compound	space group	method	remark	ω_max(Γ) [cm⁻¹]
TiMg4N4	P-43m	PET-OMAD-S (machine-learned potential)	without LO-TO splitting	622
CsCl-type PdMg	-	EAM (force field)	without LO-TO splitting	279